Simulation summary

Task: estimate the r²SCAN ΔSCF on r²SCAN+rVV10 geometries result for a surface Ga atom (bonded to 5 O; 4.4 Å below the adsorbate-free surface's top heavy atom) beside intact adsorbed Si2Cl6 on InGaZnO4 (amorphous, 6.9 surface OH per nm²) (adsorbed at an areal density of 0.86/nm²) (remark: its lab check passed, but had no case like this; one small patch, and a learned potential made the glass; the surface is metastable, as it has a lower form; at best metastable, as a reacted form is lower; a bond of the surface opens).
Answer: core-level Ga 2p3/2 binding-energy shift (relative to the substrate's own line) -0.05 eV, initial-state part of the Ga 2p3/2 shift (relative to the substrate's own line) -0.18 eV and final-state (screening) part of the Ga 2p3/2 shift (relative to the substrate's own line) 0.13 eV

Task: estimate the r²SCAN ΔSCF on r²SCAN+rVV10 geometries result for a surface Ga atom (bonded to 4 N; 2.6 Å below the surface's top heavy atom; one of 6 alike) of GaN(10-10) with coadsorbed OH and H, one on each first-layer Ga and N atom, respectively (remark: its lab check passed, but had no case like this).
Answer: core-level Ga 2p3/2 binding-energy shift (relative to the substrate's own line) 0.23 eV, initial-state part of the Ga 2p3/2 shift (relative to the substrate's own line) 0.05 eV and final-state (screening) part of the Ga 2p3/2 shift (relative to the substrate's own line) 0.18 eV

Q: What does r²SCAN ΔSCF on r²SCAN+rVV10 geometries give for a Ga atom (in C4H10Ga; bonded to 2 C, and to O of the surface) of reacted GaEt3 (split into C4H10Ga (on O) and C2H5 (on Si)) on dried amorphous SiO2, with strained, exposed Si and 1.4 free OH per nm² (coverage 0.69 per nm²) (remark: not checked against measurements; one small patch, and a learned potential made the glass; the surface is metastable, as it has a lower form; other products may be lower)?
A: The core-level Ga 2p3/2 binding-energy shift (relative to Ga bonded to 3 C in gaseous GaEt3) is 0.49 eV, the initial-state part of the Ga 2p3/2 shift (relative to Ga bonded to 3 C in gaseous GaEt3) is 0.91 eV and the final-state (screening) part of the Ga 2p3/2 shift (relative to Ga bonded to 3 C in gaseous GaEt3) is -0.42 eV.

Task: estimate the HSE06 ΔSCF on r²SCAN+rVV10 geometries result for a surface Ga atom (bonded to 4 O, and to S of the adsorbate; 1.9 Å below the adsorbate-free surface's top heavy atom) beside the adsorbed product of the step OH* + EtSH → SEt* + H2O on hydroxylated (010) surface of β-Ga2O3 with OH densities of 5.8 nm⁻² (terminal) and 5.8 nm⁻² (bridging) (adsorbed at an areal density of 0.73/nm²) (remark: its lab check passed, but had no case like this; the product may have lower forms).
Answer: core-level Ga 2p3/2 binding-energy shift (relative to the substrate's own line) -0.01 eV

Q: What does HSE06 ΔSCF on r²SCAN+rVV10 geometries give for a surface Ga atom (bonded to 3 As, and to O of the adsorbate; 0.5 Å below the adsorbate-free surface's top heavy atom; one of 2 alike) beside the adsorbed product of the step MoO2Cl2 → MoO2Cl* + Cl* on pristine GaAs (110) facet (adsorbed at an areal density of 0.74/nm²) (remark: its lab check passed, but had no case like this; the product may have lower forms)?
A: The core-level Ga 2p3/2 binding-energy shift (relative to the substrate's own line) is 0.09 eV.